[r2SCAN on r2SCAN+rVV10 geometries] p(2×1)-O/Mo(110) (0.5 ML, threefold hollow), N atom (bonded to 2 H, and to 2 Mo of the surface) of intact adsorbed NH2, areal coverage of 0.89 per square nanometer: N Bader charge (ground state) = -1.35 e, N Bader charge (core-hole state, incl. hole charge) = -1.30 e, increase in the adsorbate's Bader electron population with the core hole (an overestimate of the charge transfer) = 0.52
[r²SCAN] β-Si₃N₄, Os(Si), charge 0, atom: N with 2 Si at 1.71 to 1.73 Å and 1 Os at 1.86 Å, 1.9 Å from the defect: net Bader charge on N in the ground state = -1.83 e, Bader charge difference Δq of N (defective minus pristine crystal) = 0.48 e
[r2SCAN on r2SCAN+rVV10 geometries] bare Rh(111) slab, N atom (in C8H24N4Ta; bonded to 2 C and Ta; N-C 1.44 Å, N-Ta 2.06 Å) of reacted Ta(NMe2)5 (split into C8H24N4Ta (on Rh) and C2H6N (on Rh)), areal coverage of 1.01 per square nanometer (remark: other products may be lower): N Bader charge (ground state) = -1.25 e
[r2SCAN on r2SCAN+rVV10 geometries] Ru(0001) slab with H adatoms in threefold fcc sites at full monolayer coverage, N atom (in C2H7N, which has no bond to the surface; bonded to H and 2 C) of reacted Sn(NMe2)4 (split into C6H18N3Sn (on Ru) and C2H7N (with H from the slab, with no bond to the surface)), areal coverage of 0.99 per square nanometer (remark: other products may be lower; a charge-transfer final state, so the main line may lie higher): N Bader charge (core-hole state, incl. hole charge) = -1.21 e, increase in the adsorbate's Bader electron population with the core hole (an overestimate of the charge transfer) = 0.56
[r²SCAN] wurtzite GaN in P63mc, O on N's site, charge +1, atom: N with 4 Ga at 1.92 to 1.96 Å, 3.2 Å from the defect: net Bader charge on N in the ground state = -1.61 e, Bader charge difference Δq of N (defective minus pristine crystal) = 0.00 e
[r²SCAN] zinc-blende GaAs, Si(As)–N(As) center, charge -1, atom: N with 4 Ga at 2.05 to 2.10 Å, part of the defect: net Bader charge on N in the ground state = -1.35 e
[r2SCAN on r2SCAN+rVV10 geometries] a-HfO₂ with OH coverage of 6.7 nm⁻², N atom (bonded to 2 C and Sn; accepting an H bond from O) of intact adsorbed Sn(NMe2)4, areal coverage of 0.84 per square nanometer (remark: one small patch, and a learned potential made the glass; at best metastable, as a reacted form is lower; a bond of the surface opens): N Bader charge (ground state) = -1.25 e, N Bader charge (core-hole state, incl. hole charge) = -1.19 e, increase in the adsorbate's Bader electron population with the core hole (an overestimate of the charge transfer) = 0.16
[r2SCAN on r2SCAN+rVV10 geometries] clean RuAl(110), N atom (in C5H16NSi2; bonded to H and 2 Si, and to Ru of the surface) of reacted SiMe3(NHSiMe3) (split into C5H16NSi2 (on Ru) and CH3 (on Ru)), areal coverage of 1.00 per square nanometer (remark: other products may be lower): N Bader charge (ground state) = -1.82 e, N Bader charge (core-hole state, incl. hole charge) = -1.55 e, increase in the adsorbate's Bader electron population with the core hole (an overestimate of the charge transfer) = 0.65
[r2SCAN on r2SCAN+rVV10 geometries] bare Ir(111), N atom (bonded to 2 C and Hf; one of 2 alike) of intact adsorbed Hf(NMe2)4, coverage 0.98 per nm²: N Bader charge (ground state) = -1.27 e, N Bader charge (core-hole state, incl. hole charge) = -1.18 e, increase in the adsorbate's Bader electron population with the core hole (an overestimate of the charge transfer) = 0.60
[r2SCAN on r2SCAN+rVV10 geometries] hydroxylated α-cristobalite SiO₂(101) (single silanols, 4.9 OH/nm²), N atom (in C9H17HfN2O3; bonded to 2 C and Hf; accepting an H bond from O; one of 2 alike) of the adsorbed product of the step O-Hf(C5H5)(NMe2)2* + O3 → O-Hf(C5H5)(NMe2)(NMeCH2-OOOH)* (earlier: HfCp(NMe2)3 binds at O-H and loses NMe2 as HNMe2), areal coverage of 0.61 per square nanometer (remark: the product may have lower forms): N Bader charge (ground state) = -1.29 e, N Bader charge (core-hole state, incl. hole charge) = -1.21 e, increase in the adsorbate's Bader electron population with the core hole (an overestimate of the charge transfer) = 0.15, spread of initial-state N 1s binding-energy shifts over like sites (maximum minus minimum) = 0.07 eV
[r2SCAN on r2SCAN+rVV10 geometries] AlN(101̄0) with one NH₂ adsorbed at each top-layer Al site and one H at each top-layer N site, surface N atom (bonded to 2 H and Al, and to Al of the adsorbate; donating 2 H bonds to N; level with the adsorbate-free surface's top heavy atom) beside the adsorbed product of the step N-H* + AlMe2Cl → N-AlMeCl* + CH4, areal coverage of 1.08 per square nanometer (remark: the product may have lower forms): N Bader charge (ground state) = -1.77 e, N Bader charge (core-hole state, incl. hole charge) = -1.50 e
[r2SCAN on r2SCAN+rVV10 geometries] bare (0001) surface of α-Al₂O₃, N atom (bonded to 2 C, and to Al of the surface) of intact adsorbed pyridine, areal coverage of 0.73 per square nanometer (remark: less sure, as electrons probably drifted into a level that the hole pulls down): N Bader charge (core-hole state, incl. hole charge) = -1.27 e, increase in the adsorbate's Bader electron population with the core hole (an overestimate of the charge transfer) = 0.10
[r2SCAN on r2SCAN+rVV10 geometries] clean TiN(100), N atom (bonded to 2 H and N, and to Ti of the surface; one of 2 alike) of intact adsorbed N2H4, areal coverage of 0.86 per square nanometer: N Bader charge (ground state) = -0.83 e, N Bader charge (core-hole state, incl. hole charge) = -1.05 e, increase in the adsorbate's Bader electron population with the core hole (an overestimate of the charge transfer) = 0.90
[r2SCAN on r2SCAN+rVV10 geometries] gaseous pentakis(dimethylamido)niobium (Nb(NMe2)5), N atom (bonded to 2 C and Nb; N-C 1.44 to 1.45 Å, N-Nb 2.03 Å; one of 4 alike), isolated molecule: N Bader charge (ground state) = -1.24 e, N Bader charge (core-hole state, incl. hole charge) = -1.19 e, spread of initial-state N 1s binding-energy shifts over like sites (maximum minus minimum) = 0.07 eV
[r2SCAN on r2SCAN+rVV10 geometries] bare monoclinic ZrO2(-111), N atom (bonded to 2 C and Hf, and to Zr of the surface; one of 2 alike) of intact adsorbed HfCp(NMe2)3, coverage 0.75 per nm²: N Bader charge (ground state) = -1.29 e, N Bader charge (core-hole state, incl. hole charge) = -1.21 e, increase in the adsorbate's Bader electron population with the core hole (an overestimate of the charge transfer) = 0.22, spread of initial-state N 1s binding-energy shifts over like sites (maximum minus minimum) = 0.23 eV
[r2SCAN on r2SCAN+rVV10 geometries] bare CoSi2(111), ending in a Si-Co-Si trilayer, N atom (in C8H21N2Si; bonded to H, C and Si) of reacted SiH2(NHtBu)2 (split into C8H21N2Si (on Co and Si) and H (on Co and Si)), coverage 0.91 per nm² (remark: other products may be lower): N Bader charge (ground state) = -1.59 e, N Bader charge (core-hole state, incl. hole charge) = -1.40 e, increase in the adsorbate's Bader electron population with the core hole (an overestimate of the charge transfer) = 0.55